DFT results

According to r2SCAN meta-GGA, tetragonal In1 Ni4 Sc5 (P4/mmm) has a nearest neighbours (Sc–Ni) of 2.72 Å and a nearest neighbours (In–In) of 3.16 Å.